DFT results

Calculations on cubic F6In2MnZn (Fm-3m) with HSE yield a theoretical largest gap near EF of 3.759 eV, a theoretical electronic gap between occupied and empty levels of 3.759 eV and a highest spin moment of any atom of 4.483 μB.

With vdW-DF2, we obtain for orthorhombic CoTi2W (Cmmm) a net magnetization of 0.05 μB/atom.

Calculations on a sheet of NiSe (R-3m) (4 layers) with r²SCAN+D3(BJ) yield a work function φ of 4.85 eV.

Calculations on Cu8LiZn5 (C2/m) with r²SCAN yield a heat of formation of -0.09 eV/atom.

Calculations on monoclinic Al6CuNiRh4 (C2/m) with AM05 (remark: doubtful: it includes the strain energy of another functional's geometry) yield a heat of formation of -0.85 eV/atom.

Calculations on a thin film exposing the (001) face of Pd5V4 (about 7 Å thick, with Ag for the outermost Pd) with HSE yield a theoretical energy band gap of 0.00 eV.

Calculations on Nb substituting for Mo (site 2 of 2) in Y3MoO6 (R-3) (1 in 4) with r²SCAN yield a total spin moment ms of the cell of 11 μB and a highest spin moment of any atom of 1.986 μB.

Calculations on trigonal AsBiS6Sr (P312) with HSE yield a heat of formation of -0.26 eV/atom.

Calculations on tetragonal Br2Cl4K2Mn (I4/mmm) with r²SCAN+rVV10 (remark: doubtful) yield a harmonic mean of the directional hole effective masses of 1.373 mₑ.

With GGA-PBEsol, we obtain for the tetragonal CrIr2Rh(100) surface (I-4m2) (7.5 Å film) a surface energy γ of 3.18 J/m².

With HSE, we obtain for the point defect V_Cr^0 (site 3 of 3) in monoclinic Cr5CsSe8 (C2/m) (28-atom cell) (remark: doubtful) a theoretical largest gap near EF of 0.212 eV, a theoretical electronic gap between occupied and empty levels of 0.107 eV, a total spin moment ms of the cell of 24 μB and a highest spin moment of any atom of 3.216 μB.

Calculations on the point defect Cl_O (site 3 of 3) in monoclinic NO3Sc3 (P2_1/m) (1 in 12) with HSE yield a theoretical largest gap near EF of 2.068 eV and a theoretical electronic gap between occupied and empty levels of 0.000 eV.

Calculations on the point defect In_Cu in tetragonal AlCuPt2 (P4/mmm) (1 in 8) with HSE yield a N(E) within ~0.4 eV of EF of 0.177 states/eV per atom.

With r²SCAN+SOC, we obtain for the (100) surface of SrMg2AuGa (I4mm) (4.4 Å film) a work function φ of 2.77 eV.

Calculations on the tetragonal CaCo4LaP4(101) surface (P4/mmm) (14.2 Å film) with GGA-PBEsol yield a N(E) within ~0.2 eV of EF of 0.642 states/eV per atom, a near-EF spin polarization of 20.29 % and a highest spin moment of any atom of 0.537 μB.

With GGA-PBEsol, we obtain for the monoclinic C2N3Ti3Zr2(100) surface (C2/m) (13.5 Å film) a surface energy γ of 3.83 J/m².

Calculations on the hexagonal Al3Ti2Zn(10-10) surface (P6_3/mmc) (4.4 Å film) with BEEF-vdW yield a work function φ of 4.30 eV.

Calculations on the (11-20) surface of KCuTe (P63/mmc) (4.4 Å film) with HSE12s yield a theoretical lowest direct bandgap of 2.791 eV.

With HSE, we obtain for Ta2TiW3Mo10 (Pmmm) (remark: doubtful: it includes the strain energy of another functional's geometry) a heat of formation of -0.11 eV/atom.

With DFT-LDA, we obtain for a free-standing 2D crystal of orthorhombic ClOTl (Pmmn) (1 layer) an IP of 7.62 eV.

With PBEsol+DMFT, we obtain for Heusler Co2FeGe a largest local d moment surviving at long times in the paramagnet of 2.575 μB and a highest instantaneous on-site magnetic moment of the d electrons of 2.762 μB.

Calculations on the cubic HgTl(110) surface (Pm-3m) (13.3 Å film) with r²SCAN+SOC yield a theoretical energy band gap of 0.00 eV.

With r²SCAN, we obtain for hexagonal Al3Cu2PtZr3 (P-62m) a N(E) within ~0.2 eV of EF of 0.444 states/eV per atom.

Calculations on tetragonal BiCu3S4 (I-42m) with SCAN+rVV10 yield a N(E) within ~0.4 eV of EF of 0.585 states/eV per atom.

Calculations on the orthorhombic Al2Ti(010) surface (Pmmn) (5.6 Å film) with GGA-PBEsol yield a N(E) within ~0.2 eV of EF of 0.966 states/eV per atom.

With r²SCAN, we obtain for a neutral Si-on-Rh antisite in Ti2RhSi2 (P4/mbm) (30-atom cell, from the pure elements) an E_form of 2.77 eV.

With r²SCAN, we obtain for the point defect Zr_V in tetragonal O5SiV2 (I4_1/amd) (1 in 8) a unit-cell parameter a of 5.414 Å, a lattice parameter c of 12.51 Å, a doped-site bond distance d_avg, averaged over the 6 nearest neighbours of 2.093 Å and a lattice volume change on a per-atom basis of 2.684 %.

Calculations on the monoclinic AlInTe3(010) surface (P2_1/c) (12.2 Å film) with DFT-LDA yield a conduction band minimum below the vacuum level of 4.87 eV.

Calculations on LiNbO3-type O3SnZn (R3c) with GGA-PBEsol yield a cell volume per atom of 11.2 Å3/atom.

Calculations on the point defect Na_Ti in B2 RuTi (3.7% Na) with r²SCAN yield a N(E) within ~0.4 eV of EF of 0.262 states/eV per atom.

With SCC-DFTB (tight binding), we obtain for the Ag(311) surface (12.2 Å film) a surface energy γ of 1.21 J/m². In experiments on Ag (Fm-3m), the mean surface energy is 1.14 J/m².

Calculations on the tetragonal AlNb2Ru3(110) surface (P4/mmm) (4.4 Å film) with HSE yield a N(E) within ~0.2 eV of EF of 0.609 states/eV per atom.